Calculated properties

orthorhombic Au6InSb (Pmm2, orthorhombic) was studied in DFT (r2SCAN), where its a-axis length equals 4.950 Å, its b lattice parameter equals 5.980 Å, its unit cell dimension c equals 5.112 Å, its ρ equals 15.56 g/cm3, its ⟨d_NN⟩ equals 2.915 Å and its shortest center-to-vertex distance in the Sb coordination polyhedron equals 2.900 Å.

Within DFT (PBEsol), monoclinic ordered Ga0.4Sc0.6N (C2/m, monoclinic) ((010) biaxial strain, ε = +3%) is found to have a theoretical direct gap E_g,dir of 1.648 eV.

orthorhombic Fe3PtPdNi7 (Pmmm, orthorhombic) ([010]–[001] shear strain: +3.6%) was studied in SevenNet-l3i5 (machine-learned potential), where its energy relative to the unstrained structure equals 4.862 meV atom⁻¹ and its shear stress τ equals 3.665 GPa.

rhombohedral Mg2CoZn3 (R-3m, rhombohedral) ([11-20]–[1-100] shear strain: +2.4%) was studied in r2SCAN+rVV10, where its electronic DOS in a window of about ±0.2 eV centered on the Fermi energy equals 0.477 states/eV per atom, its energy relative to the unstrained structure equals 1.592 meV atom⁻¹ and its shear stress τ equals 1.422 GPa.

Within hybrid DFT (HSE06), monoclinic HfZrTi2O8 (Cm, monoclinic) ((001) biaxial strain, ε = -1.6%) is found to have a theoretical direct gap E_g,dir of 4.560 eV.

trigonal Na2Nb2Se3S (P3m1, trigonal) was studied in DFT (r2SCAN), where its electron band mass equals 0.58 m0.

CrO (P42/mmc) (-2.4% biaxial strain in the (001) plane) was studied in DFT (PBEsol), where its theoretical energy gap equals 0.31 eV.

epsilon-FeSi ((110) biaxial strain, ε = -1.5%) was studied in DFT (r2SCAN), where its energy relative to the unstrained structure equals 8.478 meV atom⁻¹ and its mean in-plane stress σ_∥ (positive = tensile) equals -8.577 GPa.